Simulation summary

Formula, Symmetry, System, Functional, Remark, Result
D022 NbPd3, "I4/mmm, #139", "grain-boundary-free, perfectly rough surfaces (p = 0), orientationally averaged", r2SCAN+SOC + a Boltzmann size-effect model, not checked against measurements; its bulk resistivity comes from a calculation that missed its lab check, electrical resistivity at T = 295 K for a square cross-section interconnect line with 5 nm width 44.2 μΩ·cm; electrical resistivity at T = 295 K for a square cross-section interconnect line with 10 nm width 29.1 μΩ·cm; electrical resistivity at T = 295 K for a square cross-section interconnect line with 20 nm width 21.4 μΩ·cm; electrical resistivity at T = 295 K for a square cross-section interconnect line with 50 nm width 16.8 μΩ·cm
ZrAu3, "Pmmn, #59", "(010) top surface, current along [100], single crystal, fully diffuse surfaces, setting with a < b", r2SCAN + a Boltzmann size-effect model, not checked against measurements; its bulk resistivity comes from a calculation that missed its lab check, electrical resistivity at T = 295 K for a square cross-section interconnect line with 5 nm width 71.9 μΩ·cm; electrical resistivity at T = 295 K for a square cross-section interconnect line with 10 nm width 50.8 μΩ·cm; electrical resistivity at T = 295 K for a square cross-section interconnect line with 20 nm width 40.9 μΩ·cm
CrB-type niobium monoboride, -, "grain-boundary-free, perfectly rough surfaces (p = 0), orientationally averaged", r2SCAN+SOC + a Boltzmann size-effect model, not checked against measurements; its bulk resistivity comes from a calculation that missed its lab check, electrical resistivity at T = 295 K for a square cross-section interconnect line with 5 nm width 39.9 μΩ·cm; electrical resistivity at T = 295 K for a square cross-section interconnect line with 10 nm width 25.0 μΩ·cm; electrical resistivity at T = 295 K for a square cross-section interconnect line with 20 nm width 17.4 μΩ·cm; electrical resistivity at T = 295 K for a square cross-section interconnect line with 50 nm width 12.8 μΩ·cm
Li2AgAl, "F-43m, #216", "grain-boundary-free, perfectly rough surfaces (p = 0), orientationally averaged", r2SCAN + a Boltzmann size-effect model, not checked against measurements; its bulk resistivity comes from a calculation that missed its lab check, electrical resistivity at T = 295 K for a square cross-section interconnect line with 5 nm width 23.8 μΩ·cm; electrical resistivity at T = 295 K for a square cross-section interconnect line with 10 nm width 15.1 μΩ·cm; electrical resistivity at T = 295 K for a square cross-section interconnect line with 20 nm width 10.7 μΩ·cm; electrical resistivity at T = 295 K for a square cross-section interconnect line with 50 nm width 8.14 μΩ·cm
C54-titanium disilicide, -, "upper face (011), I parallel to the (011) plane and ⊥ [100], single grain, diffuse surfaces (p = 0), lattice axes ordered a < b < c", r2SCAN + a Boltzmann size-effect model, not checked against measurements; its bulk resistivity comes from a calculation that missed its lab check, electrical resistivity at T = 295 K for a square cross-section interconnect line with 5 nm width 43.4 μΩ·cm; electrical resistivity at T = 295 K for a square cross-section interconnect line with 10 nm width 27.3 μΩ·cm; electrical resistivity at T = 295 K for a square cross-section interconnect line with 20 nm width 19.1 μΩ·cm
L10 PdZn, "P4/mmm, #123", "grain-boundary-free, perfectly rough surfaces (p = 0), orientationally averaged", r2SCAN+SOC + a Boltzmann size-effect model, not checked against measurements; its bulk resistivity comes from a calculation that missed its lab check, electrical resistivity at T = 295 K for a square cross-section interconnect line with 5 nm width 28.8 μΩ·cm; electrical resistivity at T = 295 K for a square cross-section interconnect line with 10 nm width 16.5 μΩ·cm; electrical resistivity at T = 295 K for a square cross-section interconnect line with 20 nm width 10.3 μΩ·cm; electrical resistivity at T = 295 K for a square cross-section interconnect line with 50 nm width 6.51 μΩ·cm
delta-Ni3Sb, -, "orientation-averaged, single crystal, fully diffuse surfaces, a < b", RPBE + a Boltzmann size-effect model, not checked against measurements; its bulk resistivity comes from a calculation that missed its lab check, electrical resistivity at T = 295 K for a square cross-section interconnect line with 5 nm width 34.5 μΩ·cm; electrical resistivity at T = 295 K for a square cross-section interconnect line with 10 nm width 24.5 μΩ·cm; electrical resistivity at T = 295 K for a square cross-section interconnect line with 20 nm width 19.6 μΩ·cm; electrical resistivity at T = 295 K for a square cross-section interconnect line with 50 nm width 16.8 μΩ·cm
L12 ScGa3, Pm-3m, "(111) top surface, current along [10-1], single crystal with fully diffuse surfaces", r2SCAN + a Boltzmann size-effect model, not checked against measurements; its bulk resistivity comes from a calculation that missed its lab check, electrical resistivity at T = 295 K for a square cross-section interconnect line with 5 nm width 28.8 μΩ·cm; electrical resistivity at T = 295 K for a square cross-section interconnect line with 10 nm width 20.8 μΩ·cm; electrical resistivity at T = 295 K for a square cross-section interconnect line with 20 nm width 16.6 μΩ·cm
CsCl-type LiAg, "Pm-3m, #221", "(111) single crystal, transport along [10-1], fully diffuse surface scattering (p = 0)", r2SCAN + a Boltzmann size-effect model, not checked against measurements; its bulk resistivity comes from a calculation that missed its lab check, electrical resistivity at T = 295 K for a square cross-section interconnect line with 5 nm width 31.2 μΩ·cm; electrical resistivity at T = 295 K for a square cross-section interconnect line with 10 nm width 19.1 μΩ·cm; electrical resistivity at T = 295 K for a square cross-section interconnect line with 20 nm width 13.1 μΩ·cm
rock-salt yttrium monosulfide, "Fm-3m, #225", "grain-boundary-free, perfectly rough surfaces (p = 0), orientationally averaged", r2SCAN+SOC + a Boltzmann size-effect model, not checked against measurements; its bulk resistivity comes from a calculation that missed its lab check, electrical resistivity at T = 295 K for a square cross-section interconnect line with 5 nm width 43.1 μΩ·cm; electrical resistivity at T = 295 K for a square cross-section interconnect line with 10 nm width 32.8 μΩ·cm; electrical resistivity at T = 295 K for a square cross-section interconnect line with 20 nm width 28.0 μΩ·cm; electrical resistivity at T = 295 K for a square cross-section interconnect line with 50 nm width 25.3 μΩ·cm
ZrNi2Si2, I4/mmm, "(111) top surface, current along [1-10], single crystal with fully diffuse surfaces", r2SCAN + a Boltzmann size-effect model, not checked against measurements; its bulk resistivity comes from a calculation that missed its lab check, electrical resistivity at T = 295 K for a square cross-section interconnect line with 5 nm width 35.2 μΩ·cm; electrical resistivity at T = 295 K for a square cross-section interconnect line with 10 nm width 26.1 μΩ·cm; electrical resistivity at T = 295 K for a square cross-section interconnect line with 20 nm width 21.0 μΩ·cm
Li2AuIn, F-43m, "averaged over orientations, single crystal with fully diffuse surfaces", r2SCAN + a Boltzmann size-effect model, not checked against measurements; its bulk resistivity comes from a calculation that missed its lab check, electrical resistivity at T = 295 K for a square cross-section interconnect line with 5 nm width 27.9 μΩ·cm; electrical resistivity at T = 295 K for a square cross-section interconnect line with 10 nm width 18.3 μΩ·cm; electrical resistivity at T = 295 K for a square cross-section interconnect line with 20 nm width 13.4 μΩ·cm; electrical resistivity at T = 295 K for a square cross-section interconnect line with 50 nm width 10.6 μΩ·cm